{"formula": "alpha-quartz SiO2", "sg": "P3221", "case": "As on Si's site next to interstitial H, charge -1, spin 1/2, about C1 symmetry, nucleus: Si with 4 O at 1.58 to 1.63 Å, 2.94 Å from the atom with the most spin", "xc": "PBEsol on HSE06 geometries", "remark": "this charge is never the stable one; the isotropic part lacks core polarization", "isotropic ²⁹Si hyperfine coupling a [MHz]": -27.7, "axial ²⁹Si hyperfine coupling b (A∥ = a + 2b) [MHz]": -2.01}
{"formula": "clean Si(001)-(2×1) surface, εxx = εyy = −3.0%", "case": "reaction C (adatom) + Si (top layer) → C (top layer) + Si (adatom) (incorporation of an adatom), lateral cell area of 2.22 nm²", "xc": "HSE06-D3(BJ)//r²SCAN+rVV10", "remark": "not checked against measurements", "incorporation energy (negative if favourable) [eV]": -0.75}
{"formula": "Al(N(CH3)2)(iPr-amd) adsorbed on Al/Ni-terminated NiAl(110)", "case": "iPr-amd: N,N'-diisopropylacetamidinate", "xc": "r²SCAN+rVV10//rev-vdW-DF2", "remark": "the same calculation in rev-vdW-DF2 missed its lab check", "formation energy (against Al(s), CH4(g), NH3(g) and H2(g)) [eV]": 5.97}
{"formula": "Al2SiO5 film on the GaN(0001) substrate", "case": "model's 2 O atoms bonded to two Si in the amorphous Al2SiO5 in a stack", "xc": "PBEsol on HSE06 geometries", "remark": "atoms' shifts narrowly missed their lab check; one small model of the interface", "mean initial-state O 1s binding-energy shift (relative to the mean line inside the amorphous Al2SiO5) [eV]": 0.12, "lowest initial-state O 1s binding-energy shift (relative to the mean line inside the amorphous Al2SiO5) [eV]": 0.07, "highest initial-state O 1s binding-energy shift (relative to the mean line inside the amorphous Al2SiO5) [eV]": 0.17}
{"formula": "unsupported 6-cation-layer Hf0.5Zr0.5O2 (001) slab cleaved from the monoclinic P21/c phase", "case": "Hf and Zr on alternate atomic planes, top and bottom surfaces each with 1 O exchanged for 1 NH per 27 Å² cell", "xc": "one-shot HSE06 on r²SCAN+rVV10 orbitals and geometries", "remark": "not checked against measurements; sensitive to the arrangement of H; the k-mesh can miss a band edge", "electron affinity (from the bulk band edge, face with the higher vacuum level) [eV]": 1.97, "electron affinity (from the bulk band edge, face with the lower vacuum level) [eV]": 1.85}
{"formula": "Ni(CO)3 + CH4 → NiH(CH3)(CO)3 (gas phase, oxidative addition)", "xc": "PBE0-D3(BJ)//ωB97X-D3(BJ)", "remark": "the same calculation in ωB97M-V missed its lab check on activation energies; a far lower saddle may exist", "activation enthalpy at 298 K (from separated reactants, singlet path) [kJ/mol]": 212.1}
{"formula": "nonpolar orthorhombic Pbcn HfO2 co-doped with 3.12% Sc on the cation sublattice and 1.56% F on the anion sublattice", "case": "σ = 0, single SQS configuration, Hf31ScO63F", "xc": "LDA", "remark": "not checked against measurements", "shortest edge of the pseudocubic cell [Å]": 4.881, "middle edge of the pseudocubic cell [Å]": 5.150, "longest edge of the pseudocubic cell [Å]": 5.646}
{"formula": "[AuCl2(H2O)2]⁺ in aqueous solution", "case": "SP-4 geometry, singlet spin state", "xc": "ωB97M-V/SMD//B3LYP-D4 with no outer waters", "Wiberg bond order from Au to Cl": 0.62, "Wiberg bond order from Au to water": 0.26}
{"formula": "pair of neutral Rh and Lu atoms in vacuum", "case": "most stable electronic state found", "xc": "scalar-relativistic r²SCAN", "energy of the next electron configuration found above the lowest (1.5 Å apart) [eV]": 0.75, "energy of the next electron configuration found above the lowest (1.6 Å apart) [eV]": 0.94}
{"formula": "tetragonal (P42/nmc) ZrO2 with S on 6.25% of the anion sites", "case": "fully relaxed Zr32O60S4 supercell", "xc": "LDA", "remark": "the same calculation in r2SCAN+rVV10 missed its lab check; the tetragonal cell is distorted, and is tetragonal only on average", "mean static permittivity (at fixed strain)": 32.1, "lowest principal static permittivity (at fixed strain)": 22.0, "middle principal static permittivity (at fixed strain)": 35.1, "highest principal static permittivity (at fixed strain)": 39.2}
{"formula": "a-InGaZnO4 (low density, 5.24 g/cc)", "case": "O atom (neighbours Ga at 1.87 Å (which has 4 O), In at 2.06 Å (4 O), Zn at 2.14 Å (4 O); 2.46 Å from the defect) at an O vacancy (charge +2; the missing O was bonded to 2 Ga and 1 Zn; nearest metals Zn at 1.7 Å, Ga at 2.6 Å, Ga at 2.8 Å, Ga at 3.6 Å and Ga at 3.7 Å)", "xc": "r2SCAN", "remark": "such values missed their lab check; a learned potential made the glass; includes a lasting rearrangement of the glass", "quadrupole coupling C_Q of ¹⁷O [MHz]": 7.07, "field-gradient asymmetry η": 0.28}
{"formula": "monoclinic hafnium oxide", "case": "Si at an interstitial site", "xc": "DD-RSH-CAM", "distance from the Si atom to its nearest neighbour, O (charge +4) [Å]": 1.68, "distance from the Si atom to its nearest neighbour, O (charge +2) [Å]": 1.65, "distance from the Si atom to its nearest neighbour, O (charge 0) [Å]": 1.77}
{"formula": "Cl at the Σ3 (112)[1-10] symmetric tilt grain boundary in fcc Cu", "case": "one solute atom per 0.63 nm²", "xc": "r2SCAN", "remark": "not checked against measurements", "free-surface segregation energy from a substitutional site in bulk Cu (negative if bound) (solute at its most stable site on either fracture surface) [eV]": -4.13}
{"formula": "[Cr(C2H8N2)(H2O)4]3+ (solvent: water)", "case": "octahedral, quartet, ligand bound by 2 amine N; ligand, in any protonation state: ethylenediamine", "xc": "B3LYP-D4/C-PCM with no outer waters", "O-H bond length of the most positive H [Å]": 0.974, "zero-point energy [kJ/mol]": 573.8, "coordination number of Cr": 6}
{"formula": "body-centered cubic tantalum", "case": "Ta-vacancy-assisted migration of Ta-site Mg, path: the lowest for long-range travel", "xc": "PBEsol", "migration barrier [eV]": 0.78}
{"formula": "pair of neutral Br and Y atoms in vacuum", "case": "lowest electronic state obtained, classical binary collision, repulsive part of the potential only, energy in the centre-of-mass frame", "xc": "scalar-relativistic PBE0", "remark": "not checked against measurements", "momentum-transfer cross section (at 100 eV) [Å²]": 4.92, "momentum-transfer cross section (at 300 eV) [Å²]": 2.95, "momentum-transfer cross section (at 1000 eV) [Å²]": 1.53, "momentum-transfer cross section (at 3000 eV) [Å²]": 0.807}
{"formula": "the gas-phase dissociative electron attachment e⁻ + nacnac → CH3NC(CH3)CHC(CH3)NCH2 + H⁻", "case": "parent molecule: the neutral radical of the N,N'-dimethyl-2,4-pentanediiminato ligand", "xc": "PBE0-D3(BJ)//ωB97X-D3(BJ)", "remark": "not checked against measurements", "thermochemical threshold energy at 0 K [eV]": 1.62}
{"formula": "h-boron nitride", "case": "Si at an interstitial site", "xc": "HSE06", "remark": "a lower state may be missing; the host's gap may be too narrow; this method missed its lab check", "transition level above valence band (-1/-2) [eV]": 4.70, "transition level below conduction band (-1/-2) [eV]": 0.82}
{"formula": "AlH2Cp adsorbed on Al/Rh-terminated RhAl(110)", "xc": "RPBE//rev-vdW-DF2", "remark": "the same calculation in rev-vdW-DF2 missed its lab check on binding energies; some starts fell apart, so it may be short-lived", "harmonic free energy of adsorption at 10 Pa (200 °C) [eV]": -0.33, "harmonic free energy of adsorption at 10 Pa (300 °C) [eV]": -0.03, "harmonic free energy of adsorption at 10 Pa (400 °C) [eV]": 0.27}
{"formula": "vacancy-compensated Y-doped Pca2₁ ZrO2, Y on 6.25% of cation sites and vacancies on 1.56% of O sites", "case": "εxx = εyy = -1% referred to the polar phase's (111) plane, this phase's own lowest-energy orientation, one SQS realization, Zr30Y2O63", "xc": "HSE06 on r²SCAN+rVV10 geometries", "remark": "not checked against measurements", "energy relative to the polar Pca21 film [meV per formula unit]": -0.1}
{"formula": "gas-phase reaction InPh3 → InPh2 + Ph", "xc": "a collision-limit estimate on PBE0-D3(BJ)", "remark": "not checked against measurements", "log10 of an upper bound on the high-pressure rate constant in s⁻¹ (200 °C)": -12.9, "log10 of an upper bound on the high-pressure rate constant in s⁻¹ (300 °C)": -7.0, "log10 of an upper bound on the high-pressure rate constant in s⁻¹ (400 °C)": -2.9}
{"formula": "rhombohedral mercury tantalum sulfide (HgTaS2)", "sg": "R-3m", "case": "r²SCAN geometry", "xc": "PBEsol", "remark": "without dispersion, so weakly bound layers or chains may lie too far apart; the lattice has imaginary phonons at 295 K in one or more functionals", "product ρλ of resistivity and mean free path (constant mean free path, along a) [×10⁻¹⁶ Ω m²]": 14.2, "product ρλ of resistivity and mean free path (constant mean free path, along c) [×10⁻¹⁶ Ω m²]": 84.4, "product ρλ of resistivity and mean free path (constant mean free path, from the conductivity's mean over directions) [×10⁻¹⁶ Ω m²]": 19.6}
{"formula": "Ru(0001) + 4.0 F/nm² (adsorbed on the bare surface)", "case": "removal of one surface atom as Ru(g), A = 0.76 nm² per surface cell", "xc": "r²SCAN+rVV10", "remark": "not checked against measurements; an upper bound", "removal energy (at the easiest site found, with any ligands taken from the surface) [eV]": 7.80}
{"formula": "CHCHCHC on the (0001) surface of cobalt", "xc": "optB88-vdW//rev-vdW-DF2", "remark": "the same calculation in rev-vdW-DF2 missed its lab check", "formation energy (against CH4(g) and H2(g)) [eV]": 4.29}
{"formula": "gaseous BMe(NMe2)2⁺", "case": "doublet, cation of: bis(dimethylamino)(methyl)borane", "xc": "ωB97X-D3(BJ)", "lowest Hirshfeld spin population on one dimethylamido ligand": 0.04, "highest Hirshfeld spin population on one dimethylamido ligand": 0.89}
{"formula": "gaseous In(vinyl)", "case": "name: vinylindium", "xc": "ωB97M-V//ωB97X-D3(BJ)", "C 2p share of the orbital emptied by vertical ionization [%]": 31, "In 5s share of the orbital emptied by vertical ionization [%]": 27, "In 5p share of the orbital emptied by vertical ionization [%]": 25, "H 1s share of the orbital emptied by vertical ionization [%]": 7, "C 2s share of the orbital emptied by vertical ionization [%]": 6, "share of the orbital emptied by vertical ionization that lies outside the free atoms' occupied shells [%]": 4}
{"formula": "α-GeSe", "sg": "Pnma", "case": "Si on Ge's site, with the pure elements as reservoirs", "xc": "rev-vdW-DF2 with HSE06 band edges", "remark": "not checked against measurements", "formation energy with Fermi level in mid gap [eV]": 0.50, "most stable charge with Fermi level in mid gap [e]": 0.00}
{"formula": "fluorinated α-phase Al2O3(0001) with 15.3 F per square nanometre", "case": "reaction Al* + 3 F* + 3 Sn(acac)2(g) → Al vacancy + Al(acac)3(g) + 3 SnF(acac)(g) at a top Al atom (originally bonded to 3 O and 3 F), A = 1.37 nm² per surface cell", "xc": "rev-vdW-DF2//r²SCAN+rVV10", "remark": "r2SCAN+rVV10 missed its lab check on which materials etch", "overall reaction energy per atom removed [eV]": 2.32}
{"formula": "Hf0.5Zr0.5O2/SiO2/(001) Si heterostructure", "case": "Si atom (bonded to 4 O at 1.60 to 1.63 Å; 2.5 Å into the amorphous SiO2 from the SiO2/Hf0.5Zr0.5O2 interface nearest the channel's upper face) in a stack", "xc": "r²SCAN ΔSCF on HSE06 geometries", "remark": "atoms' shifts narrowly missed their lab check; one small model of the interface; the frozen core made Si's shifts 12% too large in test molecules; includes this model's interface dipole", "core-level Si 2p binding-energy shift (relative to the mean line inside the Si) [eV]": 3.68}
{"formula": "amorphous oxide of In and Zn in the atomic ratio 5:1", "case": "O atom (bonded to 3 In and 1 Zn; 3.11 Å from the defect) at interstitial H (charge -1; as H on metal; nearest metals In at 1.9 Å, In at 2.3 Å, Zn at 2.6 Å, Zn at 2.9 Å and In at 3.2 Å)", "xc": "LAK on r²SCAN geometries", "remark": "such values missed their lab check; a learned potential made the glass; usually not the lowest form at this charge; the sign means little, as η is near 1", "quadrupole coupling C_Q of ¹⁷O [MHz]": -1.66}
{"formula": "thermal ALD of CoSi2 on Si-terminated CoSi2(111) from CoCp(CO)2, then SiH2Cl2", "case": "doses: 10 Pa for 2 s then 100 Pa for 10 s, with 5 s purges", "xc": "a mean-field microkinetic model on RPBE//rev-vdW-DF2 (worse than guessing on published processes)", "remark": "this model missed its lab check; growth from the precursor alone may be false; the model has no sink for the precursor's carbon, so any that stays limits growth; some by-products' volatility is assumed; no growth of CoSi2; that may be false, as this functional puts deposition too far uphill", "net Co growth per cycle (400 °C) [atoms/nm²]": 0.00, "net Si growth per cycle (400 °C) [atoms/nm²]": 0.00}
{"formula": "vacant O site near the boundary between Al2O3 and GaN(0001)", "case": "amorphous Al2O3 on GaN(000-1) (N face), interface no. 2, 2.9 Å from the interface into the Al2O3, site with 3 Al nearest neighbours", "xc": "HSE06", "remark": "one site in one model; includes a wider rearrangement of the stack; a lower structure may be missing; this method missed its lab check", "transition level above valence band of GaN (+2/0) [eV]": 1.66, "transition level below conduction band of GaN (+2/0) [eV]": 1.55, "transition level above valence band of amorphous Al2O3 (+2/0) [eV]": 2.80, "transition level below conduction band of amorphous Al2O3 (+2/0) [eV]": 2.64}